We ran r2SCAN-D4//ωB97X-D3(BJ) on the gas-phase ligand exchange ZrHCl3 + SiH4 → ZrH2Cl2 + SiH3Cl (remark: not checked against measurements; the saddle lies below the separated products) and found that its singlet TS enthalpy relative to isolated reactants (T = 298 K) is 92.1 kJ/mol.
We ran CCSD(T)//ωB97X-D3(BJ) on the abstraction reaction Al(CH3)3 + NH2 → Al(CH2)(CH3)2 + NH3 in the gas phase (remark: the same calculation in ωB97M-V missed its lab check on activation energies) and found that its 298 K activation enthalpy for the doublet channel measured from the separated-reactant asymptote is -32.1 kJ/mol.